r2SCAN meta-GGA gives TaAu$_{4}$ [I4/m] a density of states within about 0.2 eV of the Fermi level of 0.651 states/eV per atom.

SevenNet-0 (machine-learned potential) gives BaRh$_{2}$Cu$_{3}$ [P6/mmm] a formation energy of -0.05 eV/atom.

r2SCAN meta-GGA gives β-platinum dioxide (-3% strain applied along the [001] axis) a volume of 10.7 Å³/atom.

r2SCAN meta-GGA predicts that Ti$_{2}$AlN [P6$_{3}$/mmc] (shear strain of +3.38% between the [0001] and [11$\bar{2}$0] directions) has a density of states within about 0.2 eV of the Fermi level of 0.446 states/eV per atom, an energy relative to the unstrained cell of 6.472 meV/atom and a shear stress of 4.690 GPa.

HSE06 hybrid DFT predicts that Al$_{2}$RuPd [Fm$\bar{3}$m] (with the lattice vectors of Hf$_{2}$RuPd) has a density of states within about 0.2 eV of the Fermi level of 0.415 states/eV per atom.

DFT (PBEsol) gives RbNaZnO$_{2}$ [C2/c] (with the lattice vectors of KNaZnO$_{2}$) a calculated band gap of 2.00 eV.

r2SCAN meta-GGA predicts that SrLaYF$_{8}$ [C2] has a hole mass (harmonic mean over directions) of 2.511 m_e and a highest zone-centre vibration of the computed cell of 446.9 cm⁻¹.

optPBE-vdW gives Ba$_{2}$YAuO$_{6}$ [Fm$\bar{3}$m] a shear modulus (Hill average) of 72.84 GPa, a Young's modulus (Hill average) of 183.5 GPa, an elastic constant C11 of 259.3 GPa, an elastic constant C12 of 61.06 GPa and an elastic constant C44 of 59.16 GPa.